First-principles data

According to r²SCAN+U, quadruple perovskite YCu3Mn4O12 has a 450 nm reflectance of 27 %, a 550 nm reflectance of 26 %, a 633 nm reflectance of 25 % and a 650 nm reflectance of 26 %. According to DFT (r2SCAN), Ba2Ag2Zn3 [C2/m] has a stiffness coefficient c44 of 18.0 GPa, a stiffness coefficient c55 of 8.0 GPa, a stiffness coefficient c66 of 11.6 GPa, a stiffness coefficient c15 of -1.6 GPa, a stiffness coefficient c25 of 1.2 GPa and a stiffness coefficient c35 of -0.8 GPa. According to GW (G₀W₀@r²SCAN), antiperovskite Ca3BiN has a calculated direct band gap of 1.41 eV, a Z_VBM of 0.75, a QP weight at the CBM of 0.77, a calculated electronic band gap Eg with SOC included of 1.07 eV and a calculated lowest direct bandgap including spin-orbit interaction of 1.07 eV. At the DFT (r2SCAN) level, Pt9InAl2 [P4/mmm] shows a mean imaginary part of the interband dielectric function from 800 to 2500 nm of 24. At the DFT (r2SCAN) level, Ca2LaAlO [P4/mmm] shows a stiffness coefficient c11 of 105 GPa, a stiffness coefficient c12 of 39.7 GPa, a stiffness coefficient c13 of 33.3 GPa, a stiffness coefficient c33 of 128 GPa, a stiffness coefficient c44 of 46.7 GPa and a stiffness coefficient c66 of 55.3 GPa. At the DFT (r2SCAN) level, Sr2PtZn3Ge4 [P-4m2] shows an ωp of 4.73 eV, a root-mean-square Fermi velocity of 7.16 ×10⁵ m/s, a bulk resistivity × electron mean free path of 17.4 ×10⁻¹⁶ Ω m², an ωp,min of 3.19 eV, a largest principal value of ωp of 5.34 eV and a ρλ along the most favorable axis of 13.7 ×10⁻¹⁶ Ω m². According to DFT (r2SCAN), Y3Cu2Zn7 [R-3m] has a stiffness coefficient c11 of 135 GPa, a stiffness coefficient c12 of 64.2 GPa, a stiffness coefficient c13 of 58.7 GPa, a stiffness coefficient c33 of 147 GPa, a stiffness coefficient c44 of 46.9 GPa and a stiffness coefficient c14 of -0.5 GPa. According to DFT (r2SCAN), LaMgH5 [Cmcm] has an average QTAIM charge of La of 1.86 e, an average QTAIM charge of Mg of 1.67 e and an average QTAIM charge of H of -0.71 e. According to DFT (r2SCAN), delafossite YbAgO2 has an electric field gradient Vzz at Ag of -20.3 ×10²¹ V/m², a η of the EFG at Ag of 0.00, an electric field gradient Vzz at O of 6.19 ×10²¹ V/m², a η of the EFG at O of 0.00, an abs(CQ) for O of 3.83 MHz and a highest-frequency O NQR line of 1.15 MHz. At the r²SCAN+U level, Ni(SeO3)2 [P2_1/c] shows a hole effective mass at 19° from the normal to the bc plane of 1.9 mₑ, a hole effective mass along the b axis of 3.0 mₑ and an effective mass of holes at 19° to the c-axis of 5.3 mₑ. At the DFT (r2SCAN) level, La3ScP5 [P6_3/mcm] shows a closest Sc–P contact distance of 2.65 Å, a nearest-neighbour P–P distance of 2.95 Å and a closest La–P contact distance of 2.96 Å. At the DFT (r2SCAN) level, Ti2VMo [F-43m] shows a net magnetization of 0.71 μB/atom.